DFT results

- orthorhombic Sr3SiCl2 (space group Immm, orthorhombic): DFT (PBEsol) (remark: doubtful: it relaxed to a cell whose proportions differ from the given one's by over 8%) volume 29.8 Å3/atom
- Sr3TaN3 (space group Cmcm): DFT (PBEsol) volume 19.6 Å3/atom